{"compound": "3C-SiC", "space_group": "F-43m", "system": "Fe on Si's site, net spin 2 μB at charge +2 and 1 μB at charge +1", "method": "DD-r²SCAN", "remark": "the spin is unsure; such values missed their lab check", "free-to-bound emission linewidth at 0 K (electron capture in charge state +2) [eV]": 0.30}
{"compound": "gallium nitride (GaN)", "system": "P–Ga defect pair (P_N–Gaᵢ), net spin 1 μB at charge +2 and 0 μB at charge +1", "method": "DD-r²SCAN", "remark": "one charge is never the lowest (negative U); such values missed their lab check", "free-to-bound emission linewidth at 0 K (electron capture in charge state +2) [eV]": 0.36, "PL FWHM (0 K, hole capture, initial charge +1) [eV]": 0.39}
{"compound": "aluminum nitride (AlN)", "system": "S–vacancy defect pair (SN–VAl), net spin 2 μB at charge 0 and 1 μB at charge -1, in a metastable form at charge -1", "method": "r²SCAN", "remark": "such values missed their lab check", "free-to-bound emission linewidth at 0 K (electron capture in charge state 0) [eV]": 0.42, "PL FWHM (0 K, hole capture, initial charge -1) [eV]": 0.44}
{"compound": "monoclinic hafnium oxide", "space_group": "No. 14", "system": "Ti–N defect pair (Ti_Hf–Nᵢ), net spin 1 μB at charge -2 and 0 μB at charge -3, in a metastable form at charge -2", "method": "r²SCAN", "remark": "one charge is never the lowest (negative U); the same atoms are lower as another defect; such values missed their lab check", "free-to-bound emission linewidth at 0 K (electron capture in charge state -2) [eV]": 0.46}
{"compound": "silicon (Si)", "system": "C–N defect pair (CSi–NSi), net spin 1 μB at charge 0 and 0 μB at charge -1", "method": "HISS", "remark": "such values missed their lab check", "free-to-bound emission linewidth at 0 K (electron capture in charge state 0) [eV]": 0.19, "PL FWHM (0 K, hole capture, initial charge -1) [eV]": 0.19}
{"compound": "α-alumina", "space_group": "No. 167", "system": "Cu in an interstitial position (Cuᵢ), net spin 2 μB at charge +3 and 1 μB at charge +2", "method": "DD-r²SCAN", "remark": "such values missed their lab check", "free-to-bound emission linewidth at 0 K (electron capture in charge state +3) [eV]": 0.82}